Formula & Case & Method & Remark & Result \\
\hline
amorphous oxide of In and Ga in the atomic ratio 2:1 & In atom (bonded to 6 O at 2.07 to 2.29 Å), defect-free, melt-quenched sample 5 & HSE06 on r2SCAN geometries & such values missed their lab check, which had only other elements; a learned potential made the glass & ¹¹⁵In NMR quadrupolar coupling parameter C_Q -192 MHz \\
amorphous In-Ga-Zn oxide (In:Ga:Zn = 2:3:1) & In atom (bonded to 6 O at 2.11 to 2.43 Å), defect-free, quenched sample 8 & DFT (r2SCAN) & such values missed their lab check, which had only other elements; a learned potential made the glass & ¹¹⁵In NMR quadrupolar coupling parameter C_Q -188 MHz; asymmetry η$_Q$ of the quadrupole coupling tensor 0.87 \\
amorphous oxide of In and Zn in the atomic ratio 5:1 & In atom (bonded to 5 O; 3.70 Å from the defect) at an O vacancy (charge +2; the missing O was bonded to 3 In; nearest metals In at 1.9 Å, In at 2.0 Å, In at 2.2 Å, In at 3.7 Å and In at 3.9 Å) & LAK on r2SCAN geometries & such values missed their lab check, which had only other elements; a learned potential made the glass & ¹¹⁵In NMR quadrupolar coupling parameter C_Q -161 MHz \\
amorphous In-Zn oxide (In:Zn = 1:2) & In atom (bonded to 7 O; to 6 O without the defect; 3.10 Å from the defect) at an O vacancy holding two H (charge +2; as one H on metal and a hydroxyl; the missing O was bonded to 1 In and 3 Zn; nearest metals Zn at 1.9 Å, Zn at 2.0 Å, In at 2.2 Å, Zn at 2.2 Å and Zn at 2.8 Å) & LAK on r2SCAN geometries & such values missed their lab check, which had only other elements; a learned potential made the glass & ¹¹⁵In NMR quadrupolar coupling parameter C_Q -179 MHz \\
amorphous oxide of In and Zn in the atomic ratio 2:1 & In atom (bonded to 5 O; to 6 O without the defect; 1.93 Å from the defect) at an O vacancy with one H 3.3 Å away (charge -1; as H on metal; the missing O was bonded to 3 In and 1 Zn; the metals nearest to the vacant site are In at 1.8 Å, In at 1.9 Å, In at 2.0 Å, In at 3.4 Å and In at 3.5 Å) & LAK on r2SCAN geometries & such values missed their lab check, which had only other elements; a learned potential made the glass; metals trap two of the electrons, and in HSE06 such forms are almost never as stable as charge +1 & ¹¹⁵In NMR quadrupolar coupling parameter C_Q 157 MHz \\
amorphous In-Ga-Zn oxide (In:Ga:Zn = 3:2:1) & In atom (bonded to 5 O; 3.95 Å from the defect) at an O vacancy with one H 6.8 Å away (charge +1; as H on metal; the missing O was bonded to 2 In, 1 Ga and 1 Zn; the metals nearest to the vacant site are Zn at 1.9 Å, In at 1.9 Å, Ga at 2.3 Å, In at 2.5 Å and In at 3.4 Å) & LAK on r2SCAN geometries & such values missed their lab check, which had only other elements; a learned potential made the glass; includes a lasting rearrangement of the glass & ¹¹⁵In NMR quadrupolar coupling parameter C_Q -158 MHz \\
amorphous indium gallium zinc oxide with an atomic ratio of In:Ga:Zn = 1:2:1 & In atom (bonded to 5 O; to 6 O without the defect; 2.35 Å from the defect) at an O vacancy (charge +2; the missing O was bonded to 2 In, 1 Ga and 1 Zn; nearest metals In at 2.3 Å, In at 2.5 Å, Ga at 2.5 Å, Zn at 2.5 Å and In at 3.3 Å) & DFT (r2SCAN) & such values missed their lab check, which had only other elements; a learned potential made the glass & ¹¹⁵In NMR quadrupolar coupling parameter C_Q 306 MHz; asymmetry η$_Q$ of the quadrupole coupling tensor 0.35 \\
amorphous In-Ga-Zn oxide (In:Ga:Zn = 2:1:2) & In atom (bonded to 5 O at 2.04 to 2.29 Å), defect-free, quenched sample 5 & DFT (r2SCAN) & such values missed their lab check, which had only other elements; a learned potential made the glass & ¹¹⁵In NMR quadrupolar coupling parameter C_Q 191 MHz; asymmetry η$_Q$ of the quadrupole coupling tensor 0.32 \\
amorphous indium gallium zinc oxide with an atomic ratio of In:Ga:Zn = 10:1:1 & In atom (bonded to 6 O; 3.85 Å from the defect) at an O vacancy (charge +2; the missing O was bonded to 4 In; nearest metals In at 2.3 Å, In at 2.5 Å, In at 2.5 Å, In at 3.1 Å and In at 3.6 Å) & DFT (r2SCAN) & such values missed their lab check, which had only other elements; a learned potential made the glass & ¹¹⁵In NMR quadrupolar coupling parameter C_Q 94 MHz; asymmetry η$_Q$ of the quadrupole coupling tensor 0.62 \\
amorphous indium gallium zinc oxide with an atomic ratio of In:Ga:Zn = 3:1:1 & In atom (bonded to 6 O at 2.09 to 2.37 Å) (the lower in coupling of 2 such), defect-free, melt-quenched sample 6 & HSE06 on r2SCAN geometries & such values missed their lab check, which had only other elements; a learned potential made the glass & ¹¹⁵In NMR quadrupolar coupling parameter C_Q 202 MHz \\
amorphous indium gallium zinc oxide with an atomic ratio of In:Ga:Zn = 4:1:1 & In atom (bonded to 5 O; to 6 O without the defect; 2.39 Å from the defect) at an O vacancy (charge 0; the missing O was bonded to 3 In and 2 Zn; nearest metals In at 1.5 Å, In at 2.3 Å, In at 2.4 Å, Zn at 2.4 Å and Zn at 2.5 Å) & LAK on r2SCAN geometries & such values missed their lab check, which had only other elements; a learned potential made the glass & ¹¹⁵In NMR quadrupolar coupling parameter C_Q -107 MHz \\
amorphous indium gallium zinc oxide with an atomic ratio of In:Ga:Zn = 1:1:2 & In atom (bonded to 4 O and 1 H; to 4 O without the defect; 2.21 Å from the defect) at interstitial H (charge -1; as H on metal; nearest metals Ga at 1.6 Å, In at 2.2 Å, Zn at 2.6 Å, Zn at 2.7 Å and Ga at 3.6 Å) & LAK on r2SCAN geometries & such values missed their lab check, which had only other elements; a learned potential made the glass; usually not the lowest form at this charge; includes a lasting rearrangement of the glass & ¹¹⁵In NMR quadrupolar coupling parameter C_Q 237 MHz \\